DFT results

The V_Hf^0 defect in cubic CuHfInPt (space group #216) (32 atoms per supercell) was studied in HSE06, where its mean density of states in a window of roughly ±0.4 eV centred on E_F equals 0.314 states/eV per atom. Within PBEsol, cubic Mo5Ta3 (space group #229) is found to have a mean density of states in a window of roughly ±0.4 eV centred on E_F of 0.580 states/eV per atom. orthorhombic CoCuGaO4 (space group #74) was studied in WC (remark: not the ground state), where its mean density of states in a window of roughly ±0.4 eV centred on E_F equals 0.638 states/eV per atom, its DOS spin polarization near E_F equals -7.29 % and its highest spin moment of any atom equals 2.566 Bohr magnetons. Within OFR2, the V_Sr^0 defect in rhombohedral BPPt6Sr2 (space group #166) (30 atoms per supercell) is found to have a mean density of states in a window of roughly ±0.4 eV centred on E_F of 0.344 states/eV per atom. Within r2SCAN, the V_Nb^0 defect (next to 3 C and 3 N) in hexagonal ordered Ta0.5Nb1.5CN (space group #187) (32 atoms per supercell) is found to have a mean density of states in a window of roughly ±0.4 eV centred on E_F of 0.311 states/eV per atom. Au2Cu3InSn6 (space group R-3) was studied in HSE06, where its mean density of states in a window of roughly ±0.4 eV centred on E_F equals 0.331 states/eV per atom. Within r2SCAN+SOC, Li substituting for Pd in Ag2PdSn (space group P-6m2) (1 in 9) (remark: doubtful) is found to have a mean density of states in a window of roughly ±0.4 eV centred on E_F of 0.428 states/eV per atom. A neutral Ti-on-W antisite in TiNbWN3 (space group P3m1) (24-atom cell) was studied in r2SCAN, where its mean density of states in a window of roughly ±0.4 eV centred on E_F equals 0.318 states/eV per atom. Within PBEsol, the Pd_Ag defect (site 2 of 5) in orthorhombic Ag10LaSr (space group #47) (site fraction 1/20) is found to have a mean density of states in a window of roughly ±0.4 eV centred on E_F of 0.475 states/eV per atom. The V_Zr^0 defect in tetragonal MnPt2Zr (space group #139) (32 atoms per supercell) was studied in r2SCAN, where its mean density of states in a window of roughly ±0.4 eV centred on E_F equals 0.491 states/eV per atom, its DOS spin polarization near E_F equals -28.66 %, its cell spin magnetic moment equals 33.87 Bohr magnetons and its highest spin moment of any atom equals 4.243 Bohr magnetons. cubic Ge3La4 (space group #220) was studied in HISS+SOC (remark: doubtful), where its mean density of states in a window of roughly ±0.4 eV centred on E_F equals 0.247 states/eV per atom. Sb substituting for Ge in Co4Ga3Ge (space group R3) (1 in 4) was studied in r2SCAN, where its mean density of states in a window of roughly ±0.4 eV centred on E_F equals 0.519 states/eV per atom, its DOS spin polarization near E_F equals -53.62 % and its highest spin moment of any atom equals 1.156 Bohr magnetons. Within HSE06, the La_Ba defect in tetragonal BaCuGe3 (space group #107) (site fraction 1/5) is found to have a mean density of states in a window of roughly ±0.4 eV centred on E_F of 0.224 states/eV per atom. tetragonal MoO6V2 (space group #136) was studied in PBEsol, where its mean density of states in a window of roughly ±0.4 eV centred on E_F equals 0.599 states/eV per atom. Within r2SCAN+rVV10, rhombohedral Al8C3N4 (space group #166) is found to have a mean density of states in a window of roughly ±0.4 eV centred on E_F of 0.087 states/eV per atom. Within BLYP, the Au_In defect in rock-salt indium monophosphide (site fraction 1/27) (remark: doubtful) is found to have a mean density of states in a window of roughly ±0.4 eV centred on E_F of 0.452 states/eV per atom. Within r2SCAN, Lu substituting for Sn (10-fold site) in Pt2Sn3 (space group P63/mmc) (16.7% Lu) is found to have a mean density of states in a window of roughly ±0.4 eV centred on E_F of 0.272 states/eV per atom. Within HSEsol, the Pb_In defect in hexagonal AgIn3Rh2Y3 (space group #189) (Pb doping level: 16.7%) is found to have a mean density of states in a window of roughly ±0.4 eV centred on E_F of 0.436 states/eV per atom. The Cu_Cr defect in α-Cr2Ti (site fraction 1/16) was studied in r2SCAN+rVV10, where its mean density of states in a window of roughly ±0.4 eV centred on E_F equals 0.754 states/eV per atom. Cd substituting for Ag (site 1 of 2) in Ba2Ag (space group P31m) (1 in 9) was studied in r2SCAN, where its mean density of states in a window of roughly ±0.4 eV centred on E_F equals 1.152 states/eV per atom. Within r2SCAN+SOC, the S_C defect (site 2 of 4) in monoclinic C8MoNbZr6 (space group #12) (site fraction 1/24) (remark: doubtful: the cell's symmetry or starting geometry may have kept it from a lower structure) is found to have a mean density of states in a window of roughly ±0.4 eV centred on E_F of 0.236 states/eV per atom. Within HSE06, the V_Zn^0 defect (next to 1 Co, 1 Mg and 12 Zn) in triclinic CoMgZn11 (space group #2) (26 atoms per supercell) (remark: doubtful: a label or description may not fit the structure that was computed) is found to have a mean density of states in a window of roughly ±0.4 eV centred on E_F of 0.245 states/eV per atom. Within r2SCAN, tetragonal Ge2NiZr (space group #129) is found to have a mean density of states in a window of roughly ±0.4 eV centred on E_F of 0.623 states/eV per atom. Within optB88-vdW, Mn substituting for Ru in Ru2Ir3Zn (space group P4/mmm) (25% Mn) is found to have a mean density of states in a window of roughly ±0.4 eV centred on E_F of 0.815 states/eV per atom, a DOS spin polarization near E_F of 8.06 %, a cell spin magnetic moment of 1.239 Bohr magnetons and a highest spin moment of any atom of 1.752 Bohr magnetons.